First-principles data

crystal & case & method & remark & change in the ferromagnetic slab's spin moment on coating [μB per molecule] \\
\hline
clean Ni(111) & ordered monolayer of the amine C18H39N (R-NH2 → RNH2*, R = octadecyl), surface density 4.81 molecules per nm², 1 in each cell & BEEF-vdW on rev-vdW-DF2 geometries & not checked against measurements; uncertain by about 0.2 μB & -0.2 \\
clean Co(0001) & ordered monolayer of the alcohol C18H38O (R-OH → RO* + ½ H2, R = octadecyl), surface density 4.76 molecules per nm², 1 in each cell & rev-vdW-DF2 & not checked against measurements; uncertain by about 0.2 μB & 0.1 \\